{"compound": "LiBiF4", "space_group": "I41/a, #88", "method": "r2SCAN+rVV10, quasi-harmonic to first order", "r2SCAN-calculated average linear thermal expansivity at room temperature [10⁻⁶/K]": 14.4, "mean α_L (r²SCAN, 300–1000 K) [10⁻⁶/K]": 16.5, "r2SCAN Grüneisen parameter γ at room temperature": 1.18, "(∂P/∂T)_V at room temperature (r2SCAN) [MPa/K]": 3.31}
{"compound": "chalcopyrite BeSnP2", "method": "AFQMC on cohesion (against r2SCAN+rVV10)", "ΔE_coh (AFQMC − DFT) [eV per atom]": -0.09}
{"compound": "CeCrN2", "space_group": "Pnma, #62", "method": "DFT (r2SCAN)", "formation energy per atom [eV per atom]": -1.28}
{"compound": "LaAgZnAs2", "space_group": "P2/m, #10", "method": "hybrid DFT (HSE06)", "computed E_g^dir [eV]": 0.79}
{"compound": "AsTeSe2", "space_group": "P1, #1", "method": "diffusion Monte Carlo on cohesion (with LDA's fixed nodes, against r2SCAN)", "ΔE_coh (DMC − DFT) [eV per atom]": -0.02}
{"compound": "RbCuO", "space_group": "I4/mmm", "method": "hybrid DFT (HSE06)", "computed E_g [eV]": 2.75}
{"compound": "ScTe5", "space_group": "Cmcm", "method": "rev-vdW-DF2", "V/N [Å³ per atom]": 33.1}
{"compound": "CuNbTe2", "space_group": "P21/m, #11", "system": "bands: pbesol", "method": "PBEsol+Gutzwiller", "ratio of the Gutzwiller effective mass to the band mass": 1.04, "electronic specific heat coefficient per formula unit (Gutzwiller approximation) [mJ/(mol K²)]": 3.6, "Gutzwiller rms local moment √⟨m_z²⟩ at the most magnetic site [μ_B]": 1.683}